DFT results

With r2SCAN meta-GGA, we obtain for a nearest-neighbor Hᵢ–Hᵢ pair in α-quartz SiO₂ (P3₂21, trigonal) (charge 0) (remark: such values missed their lab check) an average initial-state O 1s core-level shift (CLS, binding-energy scale) from pristine bulk for 2 atoms in the shell 2.4 Å from the defect center, lower in value of the shell's 2 environments of -0.08 eV, an oxygen 1s initial-state chemical shift in binding energy, referenced to the perfect lattice and averaged over the 2 atoms in the higher-valued of 2 distinct sets lying 2.4 Å from the centre of the defect of -0.01 eV, a mean initial-state O 1s binding energy shift of 2 atoms at 2.5 Å from the defect centre, relative to the pristine crystal of 0.00 eV, a mean initial-state O 1s binding energy shift of 2 atoms at 2.7 Å from the defect centre, relative to the pristine crystal of 0.04 eV and a mean initial-state O 1s binding energy shift of 2 atoms at 4.6 Å from the defect centre, relative to the pristine crystal of -0.07 eV.